Simulation summary

Zn4Ca3As4 (space group Immm), at 10 GPa
functional: PBE
mean density of states in a window of roughly ±0.4 eV centred on EF: 0.166 states/eV per atom

MnPd (space group P4/mmm)
functional: revPBE
mean density of states in a window of roughly ±0.4 eV centred on EF: 0.495 states/eV per atom
highest spin magnetic moment among all atomic sites: 3.648 μB
lab value: MnPd (CuAuI type, P4/mmm): ordered moment 4.4 μB (for Mn, 298 K, neutron diffraction)

TiWTaN3 (space group P-62c)
functional: PBE
mean density of states in a window of roughly ±0.4 eV centred on EF: 0.138 states/eV per atom

CoMnP (space group Pnma)
functional: r²SCAN+rVV10
mean density of states in a window of roughly ±0.4 eV centred on EF: 0.316 states/eV per atom
spin polarization near the Fermi level: -26.97 %
highest spin magnetic moment among all atomic sites: 3.081 μB

Ga8Ru4Gd (space group I4/mmm)
functional: PBEsol
mean density of states in a window of roughly ±0.4 eV centred on EF: 0.706 states/eV per atom
spin polarization near the Fermi level: -0.69 %
highest spin magnetic moment among all atomic sites: 6.783 μB

Si7C4Ge3 (space group Cm), +3% uniaxial strain along [001], other dimensions held
functional: PBE+D3
mean density of states in a window of roughly ±0.4 eV centred on EF: 0.138 states/eV per atom
E_strain: 8.386 meV atom⁻¹
axial stress under uniaxial loading (tensile positive): 6.354 GPa

ReMo2ZrS8 (space group P3m1), +2.4% biaxial strain in the (0001) plane
functional: GFN1-xTB (tight binding)
remark: doubtful: it relaxed to a cell whose proportions differ from the given one's by over 8%
mean density of states in a window of roughly ±0.4 eV centred on EF: 0.280 states/eV per atom
E_strain: 11.87 meV atom⁻¹
⟨σ∥⟩ (tension positive): 4.146 GPa

Hf5Si3 (space group P63/mcm), on the lattice of Nb5Si3
functional: WC
mean density of states in a window of roughly ±0.4 eV centred on EF: 0.433 states/eV per atom

Co2Si-type dinickel germanide
functional: PBEsol
mean density of states in a window of roughly ±0.4 eV centred on EF: 0.491 states/eV per atom

Sn3CuAu2 (space group C2/m), -3.6% biaxial strain in the (100) plane
functional: LDA
mean density of states in a window of roughly ±0.4 eV centred on EF: 0.366 states/eV per atom

Bi2Mn3Zr3 (space group R32), spins ferromagnetic
functional: PBE
mean density of states in a window of roughly ±0.4 eV centred on EF: 1.016 states/eV per atom
spin polarization near the Fermi level: -13.35 %
highest spin magnetic moment among all atomic sites: 2.739 μB

WPO5 (space group Pnma), +1% biaxial strain in the (001) plane
functional: MS2
remark: doubtful
mean density of states in a window of roughly ±0.4 eV centred on EF: 0.371 states/eV per atom

zeta phase Zn13Fe, +1.5% biaxial strain in the (001) plane, other dimensions held
functional: r2SCAN
mean density of states in a window of roughly ±0.4 eV centred on EF: 0.290 states/eV per atom

ZnSnO2 (space group P4mm)
functional: PBE
mean density of states in a window of roughly ±0.4 eV centred on EF: 0.103 states/eV per atom

Ti2ZrN3 (space group Cmcm)
functional: PBEsol
mean density of states in a window of roughly ±0.4 eV centred on EF: 0.403 states/eV per atom
energy per atom referenced to the I4/mmm atomic arrangement: 2.738 meV atom⁻¹

VWO5 (space group Pmm2)
functional: r2SCAN
mean density of states in a window of roughly ±0.4 eV centred on EF: 0.188 states/eV per atom
spin polarization near the Fermi level: 31.77 %
highest spin magnetic moment among all atomic sites: 0.639 μB

WTaO4 (space group P-42_1m)
functional: PBE
mean density of states in a window of roughly ±0.4 eV centred on EF: 0.369 states/eV per atom

Zr2Hf2Se5Te3 (space group Pm), -1.2% biaxial strain in the (100) plane
functional: LDA
mean density of states in a window of roughly ±0.4 eV centred on EF: 0.240 states/eV per atom

Ti8CN3 (space group C222), +1.2% biaxial strain in the (001) plane
functional: PBEsol
mean density of states in a window of roughly ±0.4 eV centred on EF: 0.508 states/eV per atom
E_strain: 3.149 meV atom⁻¹
⟨σ∥⟩ (tension positive): 3.512 GPa

Al8Cu2PtRh (space group C222)
functional: PBE
mean density of states in a window of roughly ±0.4 eV centred on EF: 0.400 states/eV per atom

ZrTaC2 (space group P3m1)
functional: PBEsol
mean density of states in a window of roughly ±0.4 eV centred on EF: 0.267 states/eV per atom
energy per atom referenced to the P-3m1 atomic arrangement: -25.54 meV atom⁻¹

FeCu2Ca3O6 (space group P4/mmm), +1% biaxial strain in the (001) plane
functional: PBEsol
mean density of states in a window of roughly ±0.4 eV centred on EF: 0.312 states/eV per atom
spin polarization near the Fermi level: -44.95 %
highest spin magnetic moment among all atomic sites: 2.852 μB
E_strain: 2.755 meV atom⁻¹
⟨σ∥⟩ (tension positive): 4.140 GPa

ScAuTe2 (space group P4/mmm)
functional: PBE
mean density of states in a window of roughly ±0.4 eV centred on EF: 0.475 states/eV per atom

TiZrHfN3 (space group C2/m)
functional: PBE
mean density of states in a window of roughly ±0.4 eV centred on EF: 0.321 states/eV per atom